Q: What does r2SCAN+rVV10 give for the band of the Si-F stretch of F bonded to Si (mixed with the Si-F stretch of F bonded to Ru and Si; the lower in wavenumber of 2 such; one mode per cell) at the reacting site before the step F* + SiF3* → SiF4 (earlier: SiF4 dissociates at its bond to F) on bare Ru(0001) (1.0 nm² cell) (remark: such values missed their lab check in r2SCAN+rVV10)?
A: The harmonic wavenumber is 762 1/cm.

Q: What does HSE06-D3(BJ)//r2SCAN+rVV10 give for the reaction O-GaMe2* + tBuOH → O-GaMe(OtBu)* + CH4 (co-reactant's ligand exchange; following O-H* + GaMe3 → O-GaMe2* + CH4; the grafted Ga is bonded to one O and one OH of the surface) on α-cristobalite SiO₂(101) surface with 4.9 single silanol groups/nm² (lateral cell size 1.63 nm²)?
A: The position of the reacted slab's lowest empty electronic state relative to E_vac after release of any product gas is -1.01 eV.

Q: What does r²SCAN give for B at a vacancy trap on the Al sublattice of AuAl₂ intermetallic [Fm-3m] (B coordinated by 7 Al and 1 Au, one Au displaced from its lattice site onto the Al sublattice)?
A: The B LVM energy (lowest of 3 modes, fixed host) is 39 meV, the second-lowest of the three local vibrational mode energies of B (host atoms fixed) is 39 meV and the ħω_max of the three B modes (fixed host) is 55 meV.

Task: estimate the CCSD(T)//ωB97X-D3(BJ) result for the gas-phase dissociation Hf(NMe2)(OH)3 → Hf(OH)3 + NMe2 (remark: not checked against measurements).
Answer: bond strength (BDE, 0 K) 3.99 eV